Calculated properties

zinc blende AlN with Ga on 16.7% of the cation sites and Y on 16.7% of the cation sites, stress-free, one quasi-random Al32Ga8Y8N48 cell | r2SCAN+rVV10 | volume per cation site: 23.20 Å³
bond scission in adsorbed SiBrN(CH3)2 yielding SiN(CH3)2* + Br* on the Si/Ti-terminated (131) plane of the C54 polymorph of TiSi2 (Miller indices for a < b < c) | harmonic transition-state theory on r2SCAN+rVV10//rev-vdW-DF2 (remark: the same calculation in rev-vdW-DF2 missed its lab check on barriers; an earlier saddle may be higher) | log10 of the backward rate constant in s⁻¹ (300 °C, per site at unit coverages): -0.1
bond scission of adsorbed CH3C(CH)NH2 that gives CH3C(C)NH2* and H* on platinum (111) | optB88-vdW//rev-vdW-DF2 (remark: not checked against measurements) | reaction energy (each species adsorbed separately): -0.33 eV
outward diffusion of B at the Ni/Si-terminated NiSi(010) surface, axes b < a < c, 1.7 B atoms/nm², from its most stable site up to 2.15 Å deep to that on the surface | RPBE + harmonic transition-state theory on rescaled rev-vdW-DF2 geometries and vibrations (remark: not checked against measurements; a host atom moved far off its site; metastable, as a structure with a displaced host atom lies over 1 eV lower) | log10 of the rate constant in s⁻¹ (200 °C): 8.8 | log10 of the rate constant in s⁻¹ (300 °C): 9.6 | log10 of the rate constant in s⁻¹ (400 °C): 10.1
zinc blende cadmium(II) telluride in F-43m, vacancy on the tellurium sublattice paired with a vacancy on the cadmium sublattice, in the q = +2 charge state | r2SCAN meta-GGA | Bader charge of Cd (one atom 5.7 Å from the defect's centre): 0.59 e | Bader charge of Cd (mean over 2 atoms 5.8 Å from the defect's centre): 0.59 e
reaction Ru(C2H5)Cp(CO)2* → Ru(C2H5)Cp(CO)* + CO* on Ru(0001) precovered with 7.5 CO per nm², surface cell area 1.59 nm² | harmonic transition-state theory on rev-vdW-DF2 (remark: this method missed its lab check on clean surfaces' barriers; may be too fast, as any rise to the separated fragments isn't counted) | log10 of the forward rate constant in s⁻¹ (200 °C): 10.3 | log10 of the forward rate constant in s⁻¹ (300 °C): 10.8 | log10 of the forward rate constant in s⁻¹ (400 °C): 11.2 | log10 of the reaction probability per collision from the gas (300 °C, if the layer doesn't block it): 0.0
AlP (F-43m) with 6.25% of the P atoms replaced by S (1.5×10²¹ cm⁻³), periodic neutral impurities, r2SCAN lattice of the undoped host, spin-orbit coupling neglected | r2SCAN meta-GGA (remark: not checked against measurements) | dopant scattering potential for electrons (rms matrix element times cell volume, between states 1.15 Å⁻¹ apart and 0.00 eV from the band edge): 42 eV Å³
Si-N bond breaking by H2O (NH3-assisted, aqueous, Si3N4 cluster model SiH(OH)2-NHSiH3), 1 M etchant, 3 more waters treated explicitly, associative channel | ωB97M-V/SMD//B3LYP-D4 (remark: this method missed its lab check; ωB97M-V's Si-N barriers are far below those from measured etch rates) | Gibbs energy barrier at 25 °C (largest rise from the reactants or any minimum reached first): 57.9 kJ/mol | log10 of the Eyring rate per bond in s⁻¹ (25 °C, 1 mol/L of etchant): 2.6 | log10 of the second-order Eyring rate constant per bond in L mol⁻¹ s⁻¹ (25 °C, dilute limit): 2.6
polar orthorhombic (Pca21) ZrO2 with Lu on 6.25% of the cation sites and compensating vacancies on 1.56% of the O sites, clamped to the polar phase's (111) plane at 0% biaxial strain, in its own lowest orientation, one quasi-random Zr30Lu2O63 cell | HSE06 on r2SCAN+rVV10 geometries (remark: not checked against measurements) | highest filled level relative to the polar Pca21 film's (aligned at the anions): 0.00 eV | lowest empty level relative to the polar Pca21 film's (aligned at the anions): 0.00 eV
the aqueous cleavage of the Si-C bond of Si(OH)3-CH3 (a cluster model of a low-k organosilicate) by HF2⁻, 2 further explicit waters, etchant at 1 mol/L, an alternative to the lowest path found, direct path with no adduct | DLPNO-CCSD(T)/CBS//B3LYP-D4 plus ωB97M-V/SMD solvation (remark: this method missed its lab check) | Gibbs energy barrier at 25 °C (largest rise from the reactants or any minimum reached first): 165.5 kJ/mol
amorphous Ga-Zn oxide (Ga:Zn = 1:5), O atom (neighbours Zn at 1.95 Å (which has 4 O), Zn at 1.97 Å (4 O), Zn at 1.98 Å (4 O), Zn at 1.99 Å (4 O)), defect-free, quenched sample 4, 1 eV broadening, energy scale calibrated to ZnO's measured peak | r2SCAN with a full core hole (remark: not checked against measurements; a learned potential made the glass) | peak cross-section of the O K-edge absorption (1st of 3 peaks): 1.01 Mb | peak cross-section of the O K-edge absorption (2nd of 3 peaks): 0.42 Mb | peak cross-section of the O K-edge absorption (3rd of 3 peaks): 0.43 Mb
amorphous Ga-Zn oxide (Ga:Zn = 2:1), O atom (bonded to 3 Ga; 2.83 Å from the defect) at interstitial H (charge +1; as a hydroxyl; nearest metals Ga at 2.4 Å, Zn at 2.4 Å, Ga at 2.6 Å, Ga at 3.1 Å and Ga at 3.3 Å) | r2SCAN meta-GGA (remark: not checked against measurements; a learned potential made the glass; without the cell's charged background, about 0.2 eV higher per unit of positive charge; with the core hole its sign may differ) | initial-state O 1s binding-energy shift (relative to its element's mean in the defect-free film): 0.63 eV | initial-state O 1s binding-energy shift (relative to the same atom without the defect): 0.00 eV
GaP (F-43m) with Mg on 3.12% of the Ga sites (7.7×10²⁰ cm⁻³), periodic array of neutral dopants, at the undoped r2SCAN lattice, no spin-orbit coupling | HSE06 on r2SCAN geometries (remark: this method missed its lab check) | optical effective mass of the holes: 0.470 m_e | unscreened plasma energy: 1.50 eV
short-circuited Ru(0001)/Pca2_1-HfO2(111)/Ru(0001) heterostructure, 6 cation planes thick, hcp Ru strained to fit the film, abrupt single-domain model, polarization counted from cubic fluorite, with 1/2 N added for each outermost cation at its top interface, polarized toward the top interface | TASK on r2SCAN+rVV10 geometries (remark: not checked against measurements) | out-of-plane electric field in the film (negative if it opposes the polarization): 2.6 MV/cm
gaseous WOCl3(py), name: trichlorooxo(pyridine)tungsten | ωB97M-V//ωB97X-D3(BJ) (remark: not checked against measurements) | adiabatic ionization energy: 7.57 eV
bare GaSb(110) surface, reaction Si2H6(g) → SiH3* + SiH3* (dissociative adsorption; SiH3 goes to the Sb atom and SiH3 to the Ga atom) at two bonded surface atoms (bare Ga and bare Sb), 1.58 nm² surface cell | HSE06-D3(BJ)//r2SCAN+rVV10 (remark: not checked against measurements) | adsorption energy before reaction (negative if bound): -0.80 eV | reaction energy (from the separated reactants to the product): -1.17 eV
m-phase HfO2(001) contacted on both sides by TaN(001), Hf atom (bonded to 4 O at 1.97 to 2.20 Å and 1 C at 2.19 Å; bonded to the added C; 2.9 Å into the monoclinic HfO2(001) from the electrode's outer plane) at C on O's site (2.2 Å into the monoclinic HfO2(001) from the electrode's outer plane) in a stack | r2SCAN meta-GGA (remark: one small model of the interface; the stack has a lower, rebuilt form) | Bader charge of Hf (ground state): 2.38 e | gain of electrons on the atom with a core hole (in the bands within about 1 eV of the Fermi level): 0.27
Ti-site Ge in amorphous TiSi, averaged over sites | r2SCAN meta-GGA (remark: not checked against measurements; a learned potential made the glass; only 2 sites gave a value; sites were chosen for an easy hop of the host's atom) | barrier to hop into a neighbouring Ti vacancy: 0.33 eV
thermal ALD of CuAl2 on Al/Cu-terminated θ-CuAl2(101) from [CuI]3, then Al(CH3)2Cl, then H2, doses: 10 Pa for 2 s then 100 Pa for 10 s then 100 Pa for 10 s, with 5 s purges | a mean-field microkinetic model on optB88-vdW//rev-vdW-DF2 (worse than guessing on published processes) (remark: this model missed its lab check; growth may be false or begin too cold, as the functionals may put it too far downhill; growth from the precursor alone may be false; saturation is unsure, as dense layers rebuild the surface; unlimited, CVD-like growth from an endless supply of gas, off the film's composition, with solid CuI favoured) | net Al growth per cycle (100 °C): 0.00 atoms/nm² | net Cu growth per cycle (100 °C): 2.0 atoms/nm²
carbon interstitial near the interface of nitrided SiO2 on polar 4H-SiC surfaces, 0.6 Å into the amorphous SiO2 from interface 2, the C face, (000-1), of 4H-SiC against nitrided SiO2, bonded to 1 C + 3 Si at charge +2, bonded to 1 C + 2 Si at charge -4 | HSE06 hybrid DFT (remark: one site in one model; a metastable level; its depth differs with its charge; this method missed its lab check) | vertical level above valence band of 4H-SiC (charge +2 to +1): 2.12 eV | relaxation energy after the vertical transition (charge +2 to +1): 1.63 eV | mass-weighted displacement ΔQ between the charge states (+2/+1): 2.7 amu^½ Å
a bilayer of GaSe-type Ga2SSe (S-Ga-Ga-Se from the bottom) on GaS in AbbA AbbA stacking, sites lettered from the bottom, anions in capitals, strained to a common lattice | optB86b-vdW (remark: not checked against measurements; sensitive to the choice of valence shells) | energy relative to AbbA BccB stacking: 68.83 meV per unit cell | interlayer spacing between the facing atomic planes: 3.732 Å
C2H5 adsorbed on the MeCp-precovered Ir(111) surface (1.9 MeCp/nm²), surface cell area 1.61 nm² | rev-vdW-DF2 | shortest bond from adsorbate C to surface Ir: 2.13 Å | longest C-H bond length within the adsorbate: 1.11 Å | C-C bond length within the adsorbate: 1.52 Å
m-zirconium(IV) oxide, substitutional strontium on the zirconium site paired with substitutional carbon on the oxygen site, charge -1, spin 1/2, on the O site with 3 Zr at a mean 2.09 Å, about C1 symmetry, nucleus: O with 3 Zr at 2.07 to 2.10 Å, 2.76 Å from the atom with the most spin | PBEsol on HSE06 geometries | isotropic ¹⁷O hyperfine coupling a: -12.6 MHz | axial ¹⁷O hyperfine coupling b (A∥ = a + 2b): -4.91 MHz | net spin on the atom (in its Voronoi cell): 0.035 electrons
amorphous In-Ga-O with In:Ga = 2:1, O atom (bonded to 2 In and 1 Ga at 1.80 to 2.17 Å), quenched structure 7, no defects | LAK on r2SCAN geometries (remark: such values missed their lab check; a learned potential made the glass) | quadrupole coupling C_Q of ¹⁷O: 4.99 MHz